Calculated properties

[PBEsol with a finer k-mesh on r²SCAN+rVV10 geometries] a shorted capacitor of wurtzite AlN (0001) between VN(001) electrodes, 8 cation planes thick, rock-salt VN strained to fit the film, abrupt single-domain model (remark: the same calculation in r2SCAN+rVV10 missed its lab check; the electrode is strained by up to 7.3%; an electrode reconstructed; sensitive to spin; includes any change in the interface's bonding): Δφ_Bn on switching P from pointing toward the electrode to pointing away from it = -0.12 eV
[LAK ΔSCF on r²SCAN geometries] a-In2O3, In atom (neighbours O at 2.11, 2.13, 2.13, 2.20 and 2.27 Å; nearest metal In at 3.19 Å; 2.39 Å from the defect) at an O vacancy (charge +2; the missing O was bonded to 4 In; nearest metals In at 2.2 Å, In at 2.4 Å, In at 2.4 Å, In at 2.7 Å and In at 4.0 Å) (remark: not checked against measurements; a learned potential made the glass; without the cell's charged background, about 0.2 eV higher per unit of positive charge): ΔE_B(In 3d) with respect to the pristine-film In average = 0.23 eV
[r²SCAN] a-InGaZnO4, Zn atom (bonded to 4 O; 2.86 Å from the defect) at interstitial H (charge -1; as a hydroxyl; nearest metals Zn at 2.4 Å, Ga at 2.5 Å, Ga at 2.7 Å, Zn at 2.9 Å and Zn at 2.9 Å) (remark: such values missed their lab check; a learned potential made the glass; it may ionize in a larger cell; metals trap two of the electrons, and in HSE06 such forms are almost never as stable as charge +1): C_Q(⁶⁷Zn) = -19.2 MHz, EFG tensor asymmetry = 0.40
[r²SCAN+rVV10] slab model of the orthorhombic Pca21 ZrO2 (101) surface (free-standing, 8 cation layers), c as the polar axis, biaxial strain of +3%, OH⁻/H⁺ adsorbed on the positive/negative polar surfaces, 1 each per 39 Å² (remark: not checked against measurements): effective coordination number (ECoN) of cation layer 7 from the positive polar face = 6.3, effective coordination number (ECoN) of cation layer 8 from the positive polar face = 4.7
[B2GP-PLYP-D3(BJ)//ωB97X-D3(BJ)] gaseous TaEtCl⁺, triplet, rearranged, cation of: chloro(ethyl)tantalum (remark: the singlet is spin-contaminated, so the true gap is probably about twice this): singlet energy relative to the triplet (without ZPE) = 0.14 eV
[HISS] diamond-cubic Ge, Zn interstitial, overall spin moment 1 μB when the defect charge is +1, 0 μB when it is 0 (remark: such values missed their lab check): ΔE_rel at q = +1, initial geometry q = 0 = 0.01 eV, S_HR in charge state +1, from the geometry of charge state 0 = 0.58, effective phonon energy ħΩ in charge state +1, along the +1/0 configuration coordinate = 21 meV, ΔE_rel at q = 0, initial geometry q = +1 = 0.01 eV, S_HR in charge state 0, from the geometry of charge state +1 = 0.57, effective phonon energy ħΩ in charge state 0, along the +1/0 configuration coordinate = 21 meV
[r²SCAN] non-crystalline In–Ga–Zn oxide with [In]:[Ga]:[Zn] = 1:2:1, In atom (with a share of the trapped electrons; neighbours O at 2.12, 2.16, 2.18 and 2.46 Å; nearest metal Ga at 2.67 Å; 1.44 Å from the defect) at an O vacancy (charge 0; the missing O was bonded to 1 In, 2 Ga and 1 Zn; nearest metals In at 1.4 Å, Ga at 1.8 Å, Zn at 2.5 Å, Ga at 2.5 Å and Ga at 3.5 Å) (remark: a learned potential made the glass): sphere-projected s population difference for the same atom (defective minus defect-free) = 0.14
[rev-vdW-DF2] reaction 2 Co(CH2CHCH2)(CO)3(g) + 1/2 Si2Cl6(g) + 5/2 H2(g) → Co2Si(s) + 3/2 CH3CHCH2(g) + 3/4 C2H4(g) + 6 CO(g) + 3 HCl(g) (remark: this method missed its lab check, putting depositions too far uphill): ΔE_el for the reaction = 5.26 eV, Δ_rG at 200 °C, p_i = 1 bar for every gas = 0.55 eV, Δ_rG at 300 °C, p_i = 1 bar for every gas = -0.38 eV, Δ_rG at 400 °C, p_i = 1 bar for every gas = -1.29 eV